{"formula": "Ti5MoCo4", "sg": "P4/mmm", "case": "neutral titanium vacancy (site 2 of 3), 40-atom cell, from the pure elements", "xc": "PET-MAD-S 1.6 (machine-learned potential)", "ΔE_f [eV]": 2.59}
{"formula": "Cd2Zn3SSe4", "sg": "R3m", "case": "neutral Cd vacancy (next to 4 Se), 30-atom cell, from the pure elements", "xc": "HSE", "remark": "doubtful: it includes the strain energy of another functional's geometry", "ΔE_f [eV]": 3.90}
{"formula": "EuRh2Ge2", "sg": "I4/mmm", "case": "(100) facet, 4.1 Å film", "xc": "HSE", "magnetic moment [μB/atom]": 1.41}
{"formula": "Ti3GaC", "sg": "Cmmm", "case": "neutral gallium self-interstitial, 30-atom cell", "xc": "HSE", "remark": "doubtful: the average over energy may be far from the value at the Fermi level itself, and can even change the other way", "DOS near E_F (about ±0.4 eV) [states/eV per atom]": 0.424}
{"formula": "ordered Cd0.25Zn0.75Se0.25S0.5Te0.25", "sg": "Imm2", "xc": "PET-OMat-S (machine-learned potential)", "K_0 [GPa]": 53}
{"formula": "Co2NiGa3", "sg": "P4/mmm", "case": "(110) surface, 3.9 Å film", "xc": "r²SCAN", "DOS near E_F (about ±0.2 eV) [states/eV per atom]": 0.334, "spin polarization ratio near the Fermi energy [%]": 12.44, "maximum local spin moment [μ_B]": 1.746}
{"formula": "ScCoH3", "sg": "Cmcm", "case": "(100) facet, 6.9 Å film", "xc": "r²SCAN", "specific surface energy [J/m^2]": 1.73}
{"formula": "MgZr3Co2", "sg": "P4/mmm", "case": "(101) facet, 5.9 Å film", "xc": "r²SCAN", "remark": "doubtful: it includes the strain energy of another functional's geometry", "specific surface energy [J/m^2]": 2.00}